Calculated properties

| Formula | Space group | Case | Theory | Remark | Result |
|---|---|---|---|---|---|
| bare W(100) | - | one impact of a neutral 15 eV He atom, incident along the normal, on a line that passes 1.81 Å from W at the top and 1.89 Å from W at the top, slab at 0 K, at the moment of the greatest force on the projectile | r2SCAN | not checked against measurements; one trajectory, not a mean | potential energy V (zero for the slab at rest with the projectile far away) 11.92 eV |
| an isolated pair of neutral Nb and Re atoms | - | lowest electronic state found, head-on collision, by centre-of-mass energy | scalar-relativistic PBE0 | not checked against measurements | r_min(E = 300 eV) 0.939 angstrom; r_min(E = 1000 eV) 0.710 angstrom; r_min(E = 3000 eV) 0.522 angstrom |
| the reaction TiCl4* + Si* → TiCl3* + SiCl* on Si-terminated C54-TiSi2(111) | - | - | rev-vdW-DF2 | - | breaking Ti-Cl bond distance at the TS 2.46 angstrom; d(Cl–Si) at the transition state for the incipient bond 2.43 angstrom; transition-state imaginary-mode wavenumber with immobile slab atoms, sign dropped 45 cm-1; Bader charge on the adsorbate in the transition state (net) -0.75 e; ZPE correction to the forward barrier -0.01 eV |
| MoSi2 | I4/mmm | free-standing 0.78 nm thick (001) film, 6 atomic layers, both faces Si-terminated and cut 1.29 Å above the next Mo layer, with 9.7 F atoms/nm² adsorbed in an ordered layer on the top face, 300 K, current along [010], by projection on atomic spheres | r2SCAN | - | fraction of the ballistic conductance carried by the adsorbed F atoms 2.0 %; fraction of the ballistic conductance carried by layer 1 from the top (Si) 3.3 %; fraction of the ballistic conductance carried by layer 2 from the top (Mo) 41.5 %; fraction of the ballistic conductance carried by layer 3 from the top (Si) 2.3 %; fraction of the ballistic conductance carried by layer 4 from the top (Si) 1.4 %; fraction of the ballistic conductance carried by layer 5 from the top (Mo) 40.3 % |
| Mo(C2H5)Cl3/Mo(110) adsorption system | - | - | rev-vdW-DF2 | this method missed its lab check; a bond is so stretched that an adsorbate may be little more than its pieces | ΔE_f [Mo(s), CH4(g), HCl(g), H2(g) reference] -3.66 eV |
| Cl-capped silicon (100)-(2×1) surface, one Cl on each atom of the dimers | - | reaction PH2(tBu) → PH(tBu)* + H* (opening one of the surface's Si-Si bonds; PH2(tBu) = (tert-butyl)phosphine), 1.18 nm² cell | HSE06-D3(BJ)//r²SCAN+rVV10 | not checked against measurements | energy of the adsorbed products relative to the separated reactants 0.23 eV |
| a-SiO2 surface at a coverage of 4.1 F atoms per nm² | - | band of the antisymmetric Si-F stretch of F bonded to Si (one mode per cell), 1.5 nm² cell | rev-vdW-DF2 | such values missed their lab check in r2SCAN+rVV10; one small patch, and a learned potential made the glass | harmonic wavenumber 965 cm-1 |
| 2H-WSe2 | P63/mmc | Bi on W's site | r²SCAN+rVV10 | this charge state isn't settled | bismuth Bader net charge at a total defect charge of +1 1.12 e; bismuth Bader net charge at a total defect charge of 0 1.06 e; bismuth Bader net charge at a total defect charge of -1 1.04 e |
| CNH2* ⟶ CNH* + H* at the Si-terminated (011) facet of IrSi (lattice constants b < a < c) | - | - | harmonic transition-state theory on RPBE//rev-vdW-DF2 | - | log10 of the rate constant of the forward reaction in s⁻¹ at 200 °C 0.6; log10 of the rate constant of the forward reaction in s⁻¹ at 300 °C 2.7; log10 of the rate constant of the forward reaction in s⁻¹ at 400 °C 4.2; log10 k_b (s⁻¹ per site, unit coverages) at 300 °C 2.4 |
| H interstitial near the nitrided SiO2/4H-SiC interface on the polar faces | - | 3.5 Å into the amorphous SiO2 from interface 1, the Si face, (0001), of 4H-SiC against nitrided SiO2, bonded to 1 O at charge +1, bonded to 1 Si at charge -1 | HSE06 | one site in one model | M_tot (spin) for charge state 0 1 μB; IAO partial charge on H (charge state 0) 0.00 e; max. Hirshfeld spin per atom (H, q = 0) 0.86 μB |
| zinc monoxide | - | arsenic at the oxygen position (As(O)), charge 0, spin 1/2, about Cs symmetry, nucleus: O with 4 Zn at 1.96 to 1.98 Å, 3.32 Å from the atom with the most spin, mean of 2 alike | r²SCAN on HSE06 geometries | - | C_Q(¹⁷O) -0.94 MHz; net spin within the atom's Voronoi cell 0.032 electrons |
| interstitial H near the Ge(001)/GeO2 interface | - | 4.2 Å into the Ge from interface 1, bonded to 2 Ge at charge +1, bonded to 1 Ge at charge -1 | r2SCAN | one site in one model; a metastable level in HSE06; its rebonding leaves an atom further out short of a bond; the same calculation in HSE06 missed its lab check | defect level (0/-1) above E_V of germanium 0.23 eV |
| gas-phase reaction Pt(CO)3(NH3) → Pt(CO)2(NH3) + CO | - | - | PBE0-D3(BJ) | - | Pt-C bond length to the leaving ligand in the reactant 1.914 angstrom; sum of Wiberg-Mayer bond orders to the leaving ligand 0.81; k_rel (relaxed force constant) of the bond undergoing dissociation 250 N/m; net Bader charge on the leaving group in the reactant -0.15 e; unrelaxed electronic dissociation energy 188 kJ mol⁻¹ |
| GaN | P63mc | wurtzite structure, in biaxial tension in (11-20), equal strains in the plane, free along its normal | r2SCAN | - | strain energy at 0.8% biaxial strain 1.7 meV atom⁻¹; strain energy at 2% biaxial strain 11.1 meV atom⁻¹; strain energy at 4% biaxial strain 44.2 meV atom⁻¹; strain energy at 6% biaxial strain 96.9 meV atom⁻¹; strain energy at 8% biaxial strain 167.4 meV atom⁻¹; strain energy at 10% biaxial strain 252.5 meV atom⁻¹ |
| elemental rhodium | - | substitutional gold atom (Au(Rh)) | PBEsol | this method missed its lab check | principal value of the isotropic elastic dipole tensor, P (positive = expansive) 6.2 eV |
| Be-Ti co-doped wurtzite AlN with 8.33% Be and 8.33% Ti on the cation sites | - | stress-free, one quasi-random Al40Be4Ti4N48 cell | r²SCAN+rVV10 | - | volume per cation 20.61 Å3; axial ratio c/a 1.586; internal parameter u averaged over the cell 0.3839 |
| FeBr(CO)3⁻ formation through loss of neutral CO in DEA to gaseous FeBr(CO)4 | - | - | r²SCAN-D4//ωB97X-D3(BJ) | not checked against measurements; the double hybrid and the other functionals disagree | 0 K thermochemical limit for the reaction -1.66 eV |
| polar orthorhombic zirconium(IV) oxide | - | sodium at the zirconium position (Na(Zr)) | HSE06 | this charge state isn't settled | Na–O nearest-neighbour bond length for charge +1 2.17 angstrom; distance of the Na atom from the lattice site, charge +1 0.34 angstrom; Na–O nearest-neighbour bond length for charge 0 2.08 angstrom; distance of the Na atom from the lattice site, charge 0 0.30 angstrom; Na–O nearest-neighbour bond length for charge -1 2.08 angstrom; distance of the Na atom from the lattice site, charge -1 0.24 angstrom |
| RuAl | Pm-3m | C trapped at a vacancy of Al, C next to 4 Ru and 1 Al, including the vacancy's formation, C taken from diamond, removed Al referred to the pure element | RPBE on rescaled r²SCAN geometries | not checked against measurements | E_sol (no ZPE) 3.65 eV |
| amorphous In-Zn oxide (In:Zn = 2:1) | - | In atom (neighbours O at 2.12, 2.14, 2.14, 2.14 and 2.18 Å; nearest metal Zn at 3.18 Å; 4.81 Å from the defect) at an O vacancy holding one H (charge 0; as H on metal; the missing O was bonded to 2 In and 1 Zn; nearest metals In at 2.0 Å, In at 2.0 Å, Zn at 3.0 Å, Zn at 3.3 Å and In at 3.7 Å) | HSE06 on r²SCAN geometries | not checked against measurements; a learned potential made the glass; it may ionize in a larger cell; this method's Ga and In couplings were 30 to 70% too small in two measured radicals; the isotropic part lacks core polarization; this form is never the stable one in HSE06 | isotropic hyperfine constant A_iso of ¹¹⁵In 62.0 MHz; smallest-magnitude principal value of the ¹¹⁵In hyperfine tensor 61.2 MHz; second-strongest principal hyperfine coupling to the indium-115 nucleus 61.6 MHz; largest-magnitude principal value of the ¹¹⁵In hyperfine tensor 63.3 MHz |
| interstitial Cl in non-crystalline Ga-Zn oxide of metal ratio Ga:Zn = 1:1 | - | at a site where it rests at charge -1 as a chloride ion, with Cl bonded to Zn at 2.49 Å, Zn at 2.54 Å, Zn at 2.54 Å, Zn at 2.66 Å, Fermi level at the conduction band minimum, against ½Cl2 | HISS | a learned potential made the glass; not checked against measurements; one site in one model; includes a lasting rearrangement of the glass | E^f (q = -1) -1.33 eV |
| Zr(NEtMe)4 adsorbed on amorphous Al2O3 with 7.2 OH per nm² | - | coverage 0.45 per nm², intact | r²SCAN+rVV10 | one small patch, and a learned potential made the glass; the surface is metastable, as it has a lower form; at best metastable, as a reacted form is lower in r2SCAN+rVV10; a bond of the surface opens | shortest Zr-O bond length between adsorbate and surface 2.57 angstrom; shortest N-Al bond length between adsorbate and surface 1.96 angstrom; length of the shortest O-H···N H-bond, measured from the surface H atom to the acceptor 2.10 angstrom; largest change in Zr-N bond length on adsorption 0.272 angstrom; largest change in C-N bond length on adsorption 0.030 angstrom; largest change in C-C bond length on adsorption -0.010 angstrom |
| Si32C16O48H32 supercell representing OSG (SiCOH) with one CH2 bridge per three oxygen bridges | - | one CO2 molecule | transition-state theory on PBE0-D3(BJ) on r²SCAN+rVV10 geometries | not checked against measurements; the glass is a bond-switching model; uncertain by an order of magnitude or more; a real film may be far more permeable; in some cells a lower path may be missing | log10 permeability in mol/(m s Pa) at 200 °C (dilute-gas limit, median of 5 cells) -20.6; log10 permeability in mol/(m s Pa) at 400 °C (dilute-gas limit, median of 5 cells) -18.9 |
| 12.5 cat% Si-doped t-ZrO2 (P42/nmc) with dopants filling, one after another, neighboring cation layers normal to the polar-phase a axis | - | stress-free, Zr28Si4O64 cell | r²SCAN+rVV10 | the tetragonal cell is distorted, and is tetragonal only on average | density (ρ) 5.740 g cm⁻³; effective polar optical phonon frequency 284 cm-1 |